HSE06 predicts that TaCo (Cmcm) has a volume per atom of 14.0 Å³/atom.
PBEsol gives Ti8Co4SnSb3 (Cm) a crystal density of 6.914 g/cm3, a mean NN distance of 2.442 Å, a lattice constant a of 10.78 Å, a b-axis lattice constant of 7.208 Å, a lattice constant c of 7.526 Å and a conventional unit cell angle β of 115.1 deg.
LDA gives SnVS2Se2 (P-3m1) (remark: without LO-TO splitting) an ω_max(Γ) of 369 1/cm.
PET-OMat-S+D3(BJ) (machine-learned potential) predicts that AlBiO3 (C2/m) (under biaxial strain of +2% in the (001) plane) has a total energy per atom referenced to zero strain of 5.023 meV per atom and an average of the two in-plane principal stresses (tension taken as positive) of 3.281 GPa.